Simulation summary

- α-cristobalite SiO2(101) slab bearing 4.9 single silanols (≡Si-OH) per square nanometer of surface, band of the antisymmetric Ru-C stretch of CH bonded to two C and Ru (one mode per cell) at the reacting site before the step O-Ru(EtCp)* + N2H4 → O-Ru(NHNH2)* + EtCpH (earlier: Ru(EtCp)(dmpd) binds at O-H and loses dmpd as Hdmpd; dmpd = 2,4-dimethylpentadienyl), computational cell 1.6 nm² in area: r2SCAN+rVV10 (remark: not checked against measurements; less sure, as it couples to atoms that were held) infrared intensity (per cell, field normal to the surface) 0.0 km/mol
- otherwise hydrogen-terminated Si(110) surface, band of the bend of SiH bonded to Ge and two Si (2 modes per cell) at the reacting site after the step SiH2Cl2(g) → SiH2Cl* + Cl* (at two bonded surface atoms (bare Si and bare Ge)), computational cell 1.3 nm² in area: DFT-PBEsol (remark: not checked against measurements; the product may have lower forms; rough, from few k-points) infrared intensity (per cell, summed over both in-plane directions) 470 km/mol
- (0001) face of beta-Si3N4 carrying 6.0 NH2 sites and 6.0 NH sites per nm², band of the Si-N stretch of NH2 bonded to Hf and Si (3 modes per cell) at the reacting site before the step N-H* + N-Hf(NH2)3* → (N)2Hf(NH2)2* + NH3 (earlier: HfCl4 binds at N-H and loses Cl as HCl, then NH3 replaces the grafted group's Cl with NH2, releasing HCl (three times)), computational cell 1.5 nm² in area: DFT-PBEsol (remark: not checked against measurements) infrared intensity (per cell, field normal to the surface) 13 km/mol
- amorphous InGaZnO4 with 6.9 OH/nm², band of the symmetric Si-O stretch of O bonded to C and Si (mixed with the O-C stretch of CH2 bonded to C and O; Ga-O stretch of O bonded to Ga and Si; one mode per cell) at the reacting site after the step O-H* + Si(OEt)4 → O-Si(OEt)3* + EtOH, computational cell 1.2 nm² in area: DFT-PBEsol (remark: not checked against measurements; one small patch, and a learned potential made the glass; the product may have lower forms; rough, from few k-points) infrared intensity (per cell, summed over both in-plane directions) 55 km/mol